First-principles data

Within HSE06 (relaxed in HSE06), O at an interstitial site in amorphous InGaZnO₄ formed by cooling at 3 K/ps (site of a peroxide dumbbell at defect charge 0, one O lying 2.05 Å from Zn and 2.24 and 2.26 Å from two In, its partner 2.13 and 2.17 Å from two In) (remark: a learned potential made the glass; not checked against measurements, and a related check on crystals missed; the RPA puts such levels lower in energy; one site in one model; includes a lasting rearrangement of the glass) is found to have a transition level below conduction band (0/-2) of 0.97 eV.